First-principles data

the reaction (CH3)2NNH2* → CH3N(CH2)NH2* + H* on Ru(0001) precovered with 2.9 CH2CHCH2 per nm², 1.02 nm² cell
functional: harmonic transition-state theory on optB88-vdW//rev-vdW-DF2
remark: the same calculation in rev-vdW-DF2 missed its lab check on clean surfaces' barriers; may be too fast, as any rise to the separated fragments isn't counted
log10(k_f/s⁻¹) at 200 °C: 5.0
log10(k_f/s⁻¹) at 300 °C: 6.4
log10(k_f/s⁻¹) at 400 °C: 7.3

Rh(CH2CHCH2)3* → Rh(CH2CHCH2)2(CH2CHCH)* + H* on Rh(211) already carrying 7.3 × 10¹⁴ CO/cm², simulation cell of 1.78 nm² in the surface plane
functional: harmonic transition-state theory on r2SCAN+rVV10//rev-vdW-DF2
remark: the same calculation in rev-vdW-DF2 missed its lab check on clean surfaces' barriers; an adsorbed state may be short-lived; the barrier may be too high, as the path starts above the reactants' lowest state; the slab's lower magnetic state isn't used; may be too fast, as any rise to the separated fragments isn't counted
log10(k_f/s⁻¹) at 200 °C: 5.2
log10(k_f/s⁻¹) at 300 °C: 6.4
log10(k_f/s⁻¹) at 400 °C: 7.4